Calculated properties

When Co2NiPt2CuAl6 (space group No. 25) (ε = +2.4% along [001], all other strain components zero) is calculated with PBEsol, the mean nearest-neighbour (NN) spacing is 2.527 Å, the shortest bond length from Co to its first coordination sphere is 2.478 Å and the distance from Co to its farthest first-shell neighbor is 2.556 Å.
When ScAuGa (space group No. 186) (+1.6% (0001) biaxial strain, out-of-plane dimension fixed) is calculated with PBE, the mean nearest-neighbour (NN) spacing is 2.748 Å, the shortest bond length from Ga to its first coordination sphere is 2.625 Å and the distance from Ga to its farthest first-shell neighbor is 2.625 Å.
We ran PBEsol on ordered Sc0.5Ga0.5N (space group No. 156) (lattice parameters set to InGaN2 values) and found that its mean nearest-neighbour (NN) spacing is 2.017 Å and its Sc-site bond length averaged over the 4 nearest neighbours is 2.093 Å.
When Tl6VNbO8 (space group Amm2) (+1.6% biaxial strain in the (001) plane, other dimensions held) is calculated with PBE, the mean nearest-neighbour (NN) spacing is 2.094 Å, the shortest bond length from Tl to its first coordination sphere is 2.484 Å and the distance from Tl to its farthest first-shell neighbor is 2.944 Å.
When ScTaMo2 (space group P2/m) (+2% biaxial strain in the (001) plane, other dimensions held) is calculated with PBE, the mean nearest-neighbour (NN) spacing is 2.807 Å, the shortest bond length from Ta to its first coordination sphere is 2.791 Å and the distance from Ta to its farthest first-shell neighbor is 3.328 Å.
When ordered AlP0.5Sb0.5 (space group No. 115) (strained +2.4% in shear between [110] and [001]) is calculated with PBEsol, the mean nearest-neighbour (NN) spacing is 2.466 Å, the shortest bond length from P to its first coordination sphere is 2.418 Å and the distance from P to its farthest first-shell neighbor is 2.432 Å.
We ran PBE on Ni3Fe (space group No. 12) (+1% (001) biaxial strain, out-of-plane dimension fixed) and found that its mean nearest-neighbour (NN) spacing is 2.508 Å, its shortest bond length from Fe to its first coordination sphere is 2.515 Å and its distance from Fe to its farthest first-shell neighbor is 2.528 Å.
We ran PBEsol on Si7C (space group No. 215) (+1.6% (111) biaxial strain, out-of-plane dimension fixed) and found that its mean nearest-neighbour (NN) spacing is 2.141 Å, its shortest bond length from Si to its first coordination sphere is 2.014 Å and its distance from Si to its farthest first-shell neighbor is 2.353 Å.
When ordered Sn0.5Si0.5O2 (space group No. 173) (-3% (0001) biaxial strain, out-of-plane dimension fixed) is calculated with PBE, the mean nearest-neighbour (NN) spacing is 1.683 Å, the shortest bond length from O to its first coordination sphere is 1.620 Å and the distance from O to its farthest first-shell neighbor is 1.647 Å.
When Sn2SiC (space group No. 8) (lattice parameters set to Ge2SiC values) is calculated with r2SCAN, the mean nearest-neighbour (NN) spacing is 2.111 Å and the mean first-shell distance at the Sn site is 2.480 Å.
When rutile VO2 (strained +1.5% in shear between [001] and [110]) is calculated with PBE, the mean nearest-neighbour (NN) spacing is 1.921 Å, the shortest bond length from V to its first coordination sphere is 1.917 Å and the distance from V to its farthest first-shell neighbor is 1.946 Å.
We ran PBEsol on Pb2Hg3SeTe4 (space group Imm2) (+2.4% shear strain between [001] and [100]) and found that its mean nearest-neighbour (NN) spacing is 2.809 Å, its shortest bond length from Te to its first coordination sphere is 2.787 Å and its distance from Te to its farthest first-shell neighbor is 3.373 Å.